Simulation summary

crystal & space group & theory & cross-section at the first peak of the O K edge by the Bethe-Salpeter equation [Mb] \\
\hline
F$_5$IO & I4 & the Bethe-Salpeter equation for an X-ray absorption spectrum (on r²SCAN's bands) & 3.41 \\
CF$_6$O & Cmm2 & the Bethe-Salpeter equation for an X-ray absorption spectrum (on r²SCAN's bands) & 10.45 \\
B$_3$F$_{11}$N$_2$O$_2$ & C2 & the Bethe-Salpeter equation for an X-ray absorption spectrum (on r²SCAN's bands) & 9.65 \\
F$_{10}$Ga$_4$O$_2$ & C2/m & the Bethe-Salpeter equation for an X-ray absorption spectrum (on r²SCAN's bands) & 5.04 \\
BaMgO$_4$ & P4/mmm & the Bethe-Salpeter equation for an X-ray absorption spectrum (on r²SCAN's bands) & 5.18 \\
Hf2(O2)F6 & Cmmm & the Bethe-Salpeter equation for an X-ray absorption spectrum (on r²SCAN's bands) & 6.09 \\
nitrosonium tetrafluoroborate & Pnma & the Bethe-Salpeter equation for an X-ray absorption spectrum (on r²SCAN's bands) & 9.86 \\
oxygen difluoride & Aea2 & the Bethe-Salpeter equation for an X-ray absorption spectrum (on r²SCAN's bands) & 10.46 \\